- Mg transport along the (10-11)/[1-210] symmetric tilt grain boundary in hexagonal close-packed Ru: PBEsol (remark: the same calculation in r2SCAN missed its lab check) segregation energy from the energetically most favorable site in bulk ruthenium (negative if exothermic) -0.33 eV